Simulation summary

When O5Pd2S (I4_1/a) is calculated with r2SCAN meta-GGA, the calculated Eg (direct) is 0.44 eV.
When B4MgN4 (P-3m1) is calculated with HSE06 hybrid DFT, the calculated Eg (direct) is 5.02 eV.
We ran HSE06 hybrid DFT on BaCoO2 (barium cobalt oxide) (I-42d) and found that its calculated Eg (direct) is 3.70 eV and its calculated energy gap including spin-orbit interaction is 3.54 eV.
When AlVO4 (aluminum vanadium oxide) (I-4) is calculated with HSE06 hybrid DFT, the calculated Eg (direct) is 5.19 eV.
We ran HSE06 hybrid DFT on Li3Mn2N6YZr2 (Pc) and found that its calculated Eg (direct) is 1.40 eV.
When Rb2MgBr4 (rubidium magnesium bromide) (I4/mmm) is calculated with HSE06 hybrid DFT, the calculated Eg (direct) is 5.29 eV.
We ran HSE06 hybrid DFT on O7Si2Tl2 (C2/m) and found that its calculated Eg (direct) is 3.17 eV and its calculated energy gap including spin-orbit interaction is 2.58 eV.
We ran HSE06 hybrid DFT on anti-K2NiF4-type As2Ca4O and found that its calculated Eg (direct) is 2.19 eV.
We ran HSE06 hybrid DFT on AlGaSe2Te (Cc) and found that its calculated Eg (direct) is 1.60 eV.
We ran HSE06 hybrid DFT on BrSbTe (Pnma) and found that its calculated Eg (direct) is 1.59 eV.
We ran r2SCAN meta-GGA on Cu2MgO4 (I41/amd) and found that its calculated Eg (direct) is 1.08 eV.
We ran r²SCAN+U+rVV10 on Bi2NiO5 (bismuth nickel oxide) (C2/c) and found that its calculated Eg (direct) is 1.22 eV.